{"formula": "Mo(110) with one threefold-site O atom per two top-layer Mo atoms (2×1 periodicity)", "case": "surface Mo atom (bonded to O and 10 Mo, and to C of the adsorbate; 1.2 Å below the adsorbate-free surface's top heavy atom) beside intact adsorbed CO2, coverage 0.89 per nm²", "xc": "r2SCAN+rVV10", "Mo-O bond distance [Å]": 2.07, "smallest bonded Mo–Mo distance [Å]": 2.61, "longest Mo–Mo bond length [Å]": 3.38, "Mo(surface)-C(adsorbate) bond distance [Å]": 2.09}
{"formula": "the gas-phase ion-pair formation e⁻ + LaMe2(OH) → LaMe(OH)⁺ + CH3⁻ + e⁻", "xc": "B2GP-PLYP-D3(BJ)//ωB97X-D3(BJ)", "remark": "not checked against measurements", "minimum energy thermochemically required for the reaction at 0 K [eV]": 7.72}
{"formula": "C", "sg": "Fd-3m", "case": "under a constant hydrostatic tension of 2 GPa, in shear on (111) along [11-2], other stresses relaxed, stress and strain counted from the hydrostatic state", "xc": "DFT (r2SCAN)", "volume strain εV under 1.4% applied shear strain [%]": 0.0, "volume strain εV under 3.5% applied shear strain [%]": 0.0, "volume strain εV under 7% applied shear strain [%]": 0.1, "volume strain εV under 10.5% applied shear strain [%]": 0.3, "volume strain εV under 14% applied shear strain [%]": 0.5, "volume strain εV under 17.5% applied shear strain [%]": 0.8}
{"formula": "the reaction HBr* + O* → OH* + Br* on Si-terminated hexagonal MoSi2(10-11)", "xc": "rev-vdW-DF2", "remark": "not checked against measurements; the surface itself rearranges", "ΔE_rxn (species adsorbed separately) [eV]": -1.30}
{"formula": "(100) facet of CoSi, Co/Si-terminated, with adsorbed CH3", "case": "1.17 nm² cell", "xc": "RPBE//rev-vdW-DF2", "remark": "not checked against measurements", "ΔE_ads per adsorbate (mean, 0.9 nm^-2, negative = exothermic) [eV]": -1.78, "ΔE_ads per adsorbate (mean, 3.4 nm^-2, negative = exothermic) [eV]": -1.74, "ΔE_ads per adsorbate (mean, 5.1 nm^-2, negative = exothermic) [eV]": -1.70, "ΔE_ads per adsorbate (mean, 6.8 nm^-2, negative = exothermic) [eV]": -1.55, "ΔE_ads per adsorbate (mean, 8.5 nm^-2, negative = exothermic) [eV]": -1.38, "ΔE_ads per adsorbate (mean, 10.2 nm^-2, negative = exothermic) [eV]": -1.11}
{"formula": "Ru(0001) with adsorbed cyclo-CH2CH2CH2CH2CH2CH2CHCH", "xc": "rev-vdW-DF2", "remark": "this method missed its lab check", "surface binding energy of the adsorbate, Eb (negative if bound) [eV]": -1.89, "formation energy w.r.t. CH4(g) + H2(g) [eV]": 4.97}
{"formula": "gas-phase dissociative ionization e⁻ + IrCp(C2Me2)(CO) → Ir(C2Me2)(CO)⁺ + Cp + 2 e⁻", "case": "C2Me2: 2-butyne", "xc": "B2GP-PLYP-D3(BJ)//ωB97X-D3(BJ)", "remark": "not checked against measurements", "minimum energy thermochemically required for the reaction at 0 K [eV]": 11.01}
{"formula": "gaseous Rh(CO)", "case": "name: carbonylrhodium", "xc": "r2SCAN-D4//ωB97X-D3(BJ)", "remark": "not checked against measurements", "vertical ionisation energy (VIE) [eV]": 7.95, "IE_ad [eV]": 7.94, "VEA [eV]": 1.17, "adiabatic electron affinity EA_ad [eV]": 1.41, "vertical photodetachment energy of the anion [eV]": 1.52}
{"formula": "V_O + 2 Cl near the a-SiO2/a-InGaZnO4 interface", "case": "0.8 Å into the amorphous InGaZnO4 from interface 1", "xc": "hybrid DFT (HSE06)", "remark": "one site in one model; shallow levels aren't counted; includes a wider rearrangement of the stack; its depth differs with its charge", "stable charge state at the a-InGaZnO4 VBM [e]": 2, "equilibrium charge state at EF = EC in a-InGaZnO4 [e]": 0.00}
{"formula": "otherwise H-covered Si(001)-2×1", "case": "band of the bend of GeH bonded to Ge and two Si (2 modes per cell) at the reacting site after the step SbH3(g) → SbH2* + H* (at the two atoms of one dimer (bare Ge and bare Ge)), 2.4 nm² cell", "xc": "r2SCAN+rVV10", "remark": "the product may have lower forms", "intensity-weighted harmonic frequency ΣI_iω_i/ΣI_i [cm⁻¹]": 572, "harmonic band position after H → D exchange [cm⁻¹]": 408}
{"formula": "freestanding (001)-oriented HfO2 thin film 6 cation layers thick, cut from the ferroelectric orthorhombic Pca2_1 phase", "case": "polar axis c, 1×2 cell, with 2 × (OH⁻ added on the positive face and H⁺ added on the negative face), doped with 1 Al for Hf and 1 F for O per 52 Å² cell, dopants in the outermost cation layer at the polarization's negative face", "xc": "PBEsol on r2SCAN+rVV10 geometries", "remark": "not checked against measurements", "solution energy (taking up corundum and HF and giving off monoclinic HfO2 and H2O) [eV per Al]": -1.522}
{"formula": "gaseous NH2I", "case": "name: iodoamine", "xc": "B2GP-PLYP-D3(BJ)//ωB97X-D3(BJ)", "remark": "not checked against measurements", "IE_ad [eV]": 8.87, "VEA [eV]": 0.06, "adiabatic electron affinity (optimised anion fragmented but still loosely held together) [eV]": 1.51, "vertical detachment energy (VDE) of the anion as a loosely bound fragment complex [eV]": 3.29}
{"formula": "m-hafnia", "case": "La-vacancy pair (La(Hf)–V(O)), on the O site with 3 Hf neighbours at a mean 2.08 Å, net spin 0 μB at charge +1 and 1 μB at charge 0", "xc": "DFT (r2SCAN)", "remark": "such energies were too low in their lab check", "Eem for electron capture at q = +1 (vertical, if radiative) [eV]": 0.24, "vertical optical ionization energy, electron to the conduction band, initial charge state 0 [eV]": 2.57}
{"formula": "wurtzite beryllium oxide", "case": "vacancy on the O sublattice, charge +2, no free-carrier scattering, 1e20 defects/cm³, averaged over directions", "xc": "PBEsol (partly with r2SCAN force constants) + T-matrix and Boltzmann transport", "remark": "the same calculation in r2SCAN missed its lab check on dopants that give free carriers; the defect's scattering is probably a little low; a lower structure may have been missed; this charge state may not be the stable one", "phonon thermal conductivity degradation (T = 300 K) [%]": 55, "Δ(1/κ) at 300 K [m K/kW]": 3.3}
{"formula": "freestanding (011)-oriented ZrO2 thin film 8 cation layers thick, cut from the ferroelectric orthorhombic Pca2_1 phase", "case": "polar axis c, with 2 H2O taken up on each face per 38 Å² cell", "xc": "r2SCAN+rVV10", "remark": "this method missed its lab check; includes the effect of the field from its faces' net charge; it may have no barrier to the lower form; rough, as the bare film leaves this phase; only metastable", "binding energy per adsorbed H2O relative to the pristine film (negative for favorable binding) [eV]": -1.269}
{"formula": "O-deficient, Sm-doped monoclinic ZrO2 (P21/c), 6.25% of cation sites holding Sm and 1.56% of O sites empty for charge neutrality", "case": "stress-free, one quasi-random Zr30Sm2O63 cell", "xc": "HSE06 on r2SCAN+rVV10 geometries", "remark": "not checked against measurements; 4f levels left out", "calculated band-gap energy (counting any defect levels) [eV]": 5.23}
{"formula": "SiCl on CO-precovered Rh(111) (7.9 CO/nm²)", "case": "1.01 nm² cell", "xc": "rev-vdW-DF2", "remark": "this method missed its lab check on clean surfaces", "ΔE_form with SiH4, HCl and H2 gases as the energy reference [eV]": -2.41, "ΔΔE_ads vs. clean surface (positive = weaker binding) [eV]": 0.46}
{"formula": "decomposition of adsorbed CHCCHCHCCH to adsorbed CHCCHCHC and adsorbed CH on the W(110) surface", "xc": "rev-vdW-DF2", "remark": "not checked against measurements", "ΔE_rxn (species adsorbed separately) [eV]": -0.09}
{"formula": "Cu (111), bare", "case": "pentakis(dimethylamido)tantalum adsorbed on a full inhibitor layer of butanethiol (bound by BuSH → C4H9S* + ½ H2; 6.1 per nm²), 1.48 nm² cell", "xc": "r2SCAN+rVV10", "nearest molecule-to-inhibitor H-H distance [Å]": 2.27, "precursor Ta height above the top non-hydrogen atom of the undisturbed layer [Å]": 4.7, "net charge of the adsorbed molecule by Bader charge analysis [e]": 0.00}
{"formula": "amorphous SiO2 of low density", "case": "one H2O molecule, at one cell's lowest site, centred 2.99 Å from the nearest atom of the undisturbed glass, closest contact H to O 2.39 Å, at rest", "xc": "r2SCAN+rVV10", "remark": "the glass is a bond-switching model", "harmonic wavenumber ν̃ of the 7th highest guest mode in a rigid glass matrix [cm⁻¹]": 130, "harmonic wavenumber ν̃ of the 8th highest guest mode in a rigid glass matrix [cm⁻¹]": 100, "harmonic wavenumber ν̃ of the 9th highest guest mode in a rigid glass matrix [cm⁻¹]": 60}
{"formula": "amorphous hydrogenated silicon-rich nitride (SiN:H) with 13 atomic percent hydrogen (simulation cell Si52N56H16)", "case": "reaction Si-N + HF → Si-F + H-N of one molecule with one Si-N bond, at one 1.71 Å bond picked as typical, with the attacked Si bonded to 1 H and 3 N, and the leaving N to 3 Si at angles of 115° and 118° to the bond", "xc": "PBE0-D3(BJ) on r2SCAN+rVV10 geometries", "remark": "the same calculation in r2SCAN+rVV10 missed its lab check on reaction energies; the glass is a bond-switching model; the attacked bond doesn't fully break", "reaction energy ΔE referenced to the isolated molecule and the bare glass, negative if favorable [eV]": 0.87}
{"formula": "amorphous-phase Ga2O3", "case": "Ga atom (neighbours O at 1.84, 1.90 and 1.94 Å; H at 1.69 Å; nearest metal Ga at 2.82 Å; 1.66 Å from the defect) at an O vacancy holding one H (charge 0; as H on metal; the missing O was bonded to 3 Ga; nearest metals Ga at 1.7 Å, Ga at 2.0 Å, Ga at 2.2 Å, Ga at 3.0 Å and Ga at 3.4 Å)", "xc": "LAK on r2SCAN geometries", "remark": "not checked against measurements; a learned potential made the glass; the isotropic part lacks core polarization; this form is never the stable one in HSE06", "⁶⁹Ga isotropic HFC constant [MHz]": 808, "principal hyperfine parameter Aii(⁶⁹Ga), smallest by absolute value [MHz]": 762, "intermediate-magnitude ⁶⁹Ga A-tensor principal component [MHz]": 775, "largest-magnitude ⁶⁹Ga A-tensor principal component [MHz]": 888}
{"formula": "gas-phase reaction Y(NEtMe)3 → YH(NEtMe)2 + MeN=CHMe", "xc": "ωB97M(2)//PBE0-D3(BJ)", "remark": "not checked against measurements; the saddle lies below the separated products", "single-step barrier height in enthalpy at 298 K [kJ mol⁻¹]": 86.8}
{"formula": "Re(0001) with a terrace Br coverage of 1.0 nm⁻²", "case": "etch step *ReBr2 + *Br → ReBr3(g) (the Re is an adatom, and takes Br from the terrace), 1.05 nm² cell", "xc": "RPBE//r2SCAN+rVV10", "remark": "not checked against measurements", "activation energy from an intermediate [eV]": 1.32, "Ea,rev (from an intermediate) [eV]": 0.25}
{"formula": "amorphous InGaZnO4 (cooled at 270 K/ps)", "case": "O atom (bonded to 1 In, 2 Ga and 1 Zn; 3.15 Å from the defect) at interstitial H (charge -1; as H on metal; nearest metals Ga at 1.6 Å, Zn at 2.5 Å, Zn at 2.8 Å, Ga at 3.1 Å and Ga at 3.2 Å)", "xc": "DFT (r2SCAN)", "remark": "such values missed their lab check; a learned potential made the glass; usually not the lowest form at this charge; the sign means little, as η is near 1", "electric quadrupole coupling constant C_Q of the O-17 nucleus [MHz]": -1.07, "asymmetry parameter of the nuclear quadrupole interaction": 0.92}
{"formula": "hydrogen interstitial (H_i) in a-In-Ga-Zn-O with In:Ga:Zn = 3:1:1", "case": "168-atom sample no. 8", "xc": "HSE06 + transition-state theory with r2SCAN prefactors", "remark": "a learned potential made the glass; the activation energy is too high, to judge by measurements", "diffusion activation energy of the defect (charge state +1, 100–400 °C) [eV]": 1.48, "common logarithm of the pre-exponential diffusion constant D₀ in cm² s⁻¹, charge state +1, 100 to 400 °C": -0.4}
{"formula": "the gas-phase dissociative ionization e⁻ + Si(iBu)Cl3 → SiCl3 + iBu⁺ (rearranged) + 2 e⁻", "xc": "ωB97M-V//ωB97X-D3(BJ)", "remark": "not checked against measurements", "minimum energy thermochemically required for the reaction at 0 K [eV]": 10.32}
{"formula": "5-atom Ru cluster on TiN(111) terminated by a complete O layer at the positions of the next N layer", "case": "unreacted with the surface", "xc": "r2SCAN+rVV10", "remark": "this method missed its lab check; an idealized termination", "energy of the heaped or upright form less the flat-lying form [eV]": -1.17}
{"formula": "gas-phase reaction GeH3(nPr) → GeH2 + C3H8", "xc": "PBE0-D3(BJ)", "remark": "the same calculation in ωB97M-V missed its lab check", "single-step barrier height in enthalpy at 298 K [kJ mol⁻¹]": 236.9, "molar entropy of activation for one step at 298 K and 1 bar [J/(mol K)]": 10}
{"formula": "rutile TiO2 with 2 Ga_Ti and 1 V_O per 8-f.u. cell", "case": "lowest arrangement found, (110) film clamped to the lattice of IrO2, space group P1, the ideal rutile cell's axes a ≤ b, single domain at 0 K and fixed strain", "xc": "DFT (LDA)", "remark": "the same calculation in r2SCAN+rVV10 missed its lab check; for one orientation of the dopants; the cell is polar, so this may be a frozen ferroelectric's response; undoped rutile TiO2 comes out much too soft", "out-of-plane dielectric constant between fields of ±1 MV/cm": 78.4, "out-of-plane polarization change ΔP⊥ under a field of 1 MV/cm applied in the stiffer sense [μC cm⁻²]": 5.58, "ESD (1 MV/cm, field normal to film, stiffer sense) [J/cm³]": 2.68}
{"formula": "β-Si3N4(0001) with 6.0 OH/nm² and 6.0 NH/nm²", "case": "reaction O-H* + Mo(C6H6)2 → O-Mo(C6H6)(C6H6·H)*, 1.50 nm² cell, gas at 10 Pa", "xc": "transition-state theory on r2SCAN+rVV10", "remark": "this method missed its lab check on sticking probabilities; a lower path may exist; a structure isn't fully relaxed; the product can fall back, so it assumes a further step that takes 1 s; the slab has a lower form", "log10 of net reaction events per site per second at 150 °C, disregarding competing reactions": -11.9, "log10 of net reaction events per site per second at 250 °C, disregarding competing reactions": -12.1, "log10 of net reaction events per site per second at 350 °C, disregarding competing reactions": -12.4, "log10 of net reaction events per site per second at 450 °C, disregarding competing reactions": -12.5}
{"formula": "ZrSi2", "sg": "Cmcm", "case": "Si vacancy, site of multiplicity 4 and symmetry m2m, lowest such form found", "xc": "PBEsol + dilute-defect thermodynamics", "remark": "the same calculation in r2SCAN missed its lab check on diffusion in compounds", "effective formation energy at 300 °C in the stoichiometric crystal [eV]": 1.26, "E_f^eff (300 °C, 0.2 at.% excess Si) [eV]": 1.86, "E_f^eff (300 °C, 0.2 at.% excess Zr) [eV]": 0.00}